Simulation summary

According to TASK, a sheet of Th2S2SeH2 in R-3m (2 layers) (remark: doubtful) has a harmonic average of the effective mass of holes over crystal directions of 1.054 m0.

According to MS1, a sheet of monoclinic NbSe2Br2 in C2/m (layer count 2) has a harmonic average of the effective mass of holes over crystal directions of 3.700 m0.

According to PBEsol+D3, GaB3N4 in P-43m has a harmonic average of the effective mass of holes over crystal directions of 0.701 m0, an arithmetic mean of the Voigt and Reuss shear moduli of 228.4 GPa, a VRH Young's modulus of 555.0 GPa, a largest normal-mode wavenumber at the simulation cell's Brillouin-zone center of 1052 1/cm, a formation energy referenced to the F-43m phases of GaN and BN of 371.7 meV per atom and a ν_VRH of 0.215.

At the r²SCAN level, rhombohedral Zr4SeS7 in R3m shows a harmonic average of the effective mass of holes over crystal directions of 0.579 m0, an arithmetic mean of the Voigt and Reuss shear moduli of 29.44 GPa, a VRH Young's modulus of 72.16 GPa, a formation energy referenced to the Fd-3m phases of ZrS2 and ZrSe2 of 0.524 meV per atom, a ν_VRH of 0.226 and an aggregate compressional wave velocity VP of 4.661 km/s.

According to rev-vdW-DF2, Mg4AlGa3S10 in Cm has a harmonic average of the effective mass of holes over crystal directions of 0.797 m0 and a formation energy referenced to the P-3m1 phases of Mg2Ga2S5 and Mg2Al2S5 of 0.219 meV per atom.

According to LDA, tetragonal NaAgGaAlO4 in I-4 (remark: doubtful) has a harmonic average of the effective mass of holes over crystal directions of 2.314 m0.

According to r²SCAN, a sheet of Hf4S4TeSe3 has a harmonic average of the effective mass of holes over crystal directions of 0.213 m0 and a ΔE_mix vs. isostructural 2D HfSTe and 2D HfSSe of 1.760 meV per atom.

According to r²SCAN, orthorhombic Ba2MgBi2 in Ibam (remark: doubtful) has a harmonic average of the effective mass of holes over crystal directions of 0.357 m0.

According to v2-sregTM, cubic Po2SO3 in Pn-3m has a harmonic average of the effective mass of holes over crystal directions of 0.928 m0.

At the r²SCAN level, monoclinic BaScAuTe3 in P2_1/m shows a harmonic average of the effective mass of holes over crystal directions of 0.341 m0.

At the HSE06 level, K4Mg4As2BiSb in I4mm (remark: doubtful) shows a harmonic average of the effective mass of holes over crystal directions of 0.527 m0.

At the rVV10 level, a sheet of monoclinic ZrBrCl in P2_1/m (number of layers: 1) shows a harmonic average of the effective mass of holes over crystal directions of 1.004 m0.